First-principles data

| Formula | Case | Functional | Remark | Result |
|---|---|---|---|---|
| hydroxylated monoclinic HfO2(-111), with 2.3 terminal OH and 2.3 bridging OH per nm² | band of the antisymmetric Mo-F stretch of F bonded to Mo (one mode per cell) at the reacting site before the step O-MoF5* + H2O → O-MoF4(OH)* + HF (earlier: MoF6 binds at O-H and loses F as HF), 1.3 nm² cell | r2SCAN+rVV10 | such values missed their lab check in r2SCAN+rVV10; other bonds also changed, which the equation doesn't show | harmonic vibrational wavenumber ν̃ 654 cm⁻¹; ω_harm (D in place of H) 659 cm⁻¹ |
| alpha-cristobalite SiO₂ (101) surface carrying 4.9 × 10¹⁴ single silanols/cm² | band of the C-H stretch of CH bonded to two C and Ru (the lower in wavenumber of 2 such; 3 modes per cell) at the reacting site after the step Ru(chd)(CO)3 → Ru(chd)(CO)2* + CO (chd = 1,3-cyclohexadiene), 1.6 nm² supercell | PBEsol | such values missed their lab check in r2SCAN+rVV10; the product may have lower forms | harmonic band position averaged over modes with intensities as weights 3056 cm⁻¹ |
| amorphous InGaZnO4 with 6.9 OH per nm² | band of the Ga-O stretch of O bonded to Ga and Si (mixed with the Si-O stretch of O bonded to Ga and Si; one mode per cell) at the reacting site before the step O-SiH3* + H2O → O-SiH2(OH)* + H2 (earlier: SiH3(NiPr2) binds at O-H and loses NiPr2 as HNiPr2), 1.2 nm² cell | rev-vdW-DF2 | such values missed their lab check in r2SCAN+rVV10; one small patch, and a learned potential made the glass | harmonic vibrational wavenumber ν̃ 503 cm⁻¹ |
| hexagonal GaN | defect pair of an interstitial fluorine atom and phosphorus replacing nitrogen, charge -1, Cs symmetry, local vibrational mode: the 2nd highest of 9, mostly of atoms other than the defect's F | PBEsol at r2SCAN's lattice | the structure may be metastable in r2SCAN | ω_harm 776 cm⁻¹ |
| Si(110) covered with hydrogen except at the reacting site | band of the rock of SiH2 bonded to Cl and Ge (one mode per cell) at the reacting site after the step SiH2Cl2(g) → SiH2Cl* + Cl* (at two bonded surface atoms (bare Si and bare Ge)), 1.3 nm² supercell | rev-vdW-DF2 | the product may have lower forms | harmonic vibrational wavenumber ν̃ 453 cm⁻¹ |
| Mo(110) with no preadsorbed species | band of the skeletal bend at CH bonded to two C and two Mo (2 modes per cell) at the reacting site after the step RuCp2 → Ru(C5H5)* + C5H5*, 1.1 nm² supercell | PBEsol | such values missed their lab check in r2SCAN+rVV10; the product may have lower forms | harmonic band position averaged over modes with intensities as weights 558 cm⁻¹ |
| (0001) surface of β-Si₃N₄ bearing 6.0 NH₂ and 6.0 NH per square nanometer | band of the rock of NH2 bonded to Si (2 modes per cell) at the reacting site before the step N-HfCl(NH2)2* + NH3 → N-Hf(NH2)3* + HCl (earlier: HfCl4 binds at N-H and loses Cl as HCl, then NH3 replaces the grafted group's Cl with NH2, releasing HCl (twice)), 1.5 nm² supercell | r2SCAN+rVV10 | such values missed their lab check in r2SCAN+rVV10 | harmonic band position averaged over modes with intensities as weights 912 cm⁻¹; ω_harm (D in place of H) 725 cm⁻¹ |
| Ir(111) with no preadsorbed species | band of the antisymmetric N-C stretch of CH3 bonded to N (mixed with the rock of CH3 bonded to N; the lower in wavenumber of 2 such; one mode per cell) at the reacting site before the step NMe2* + H* → HNMe2 (earlier: HNMe2 dissociates at a bond to H), 1.0 nm² supercell | rev-vdW-DF2 | such values missed their lab check in r2SCAN+rVV10 | harmonic vibrational wavenumber ν̃ 982 cm⁻¹ |